| Formula | System | Theory | Remark | E_seg at the most stable site (reference: most stable site in bulk Mo, negative = bound) [eV] |
|---|---|---|---|---|
| bcc Mo Σ3 (111)[1-10] symmetric tilt GB with O at the boundary | segregant areal density 1.45 nm^-2 | DFT (PBEsol) | the same calculation in r2SCAN missed its lab check | -2.56 |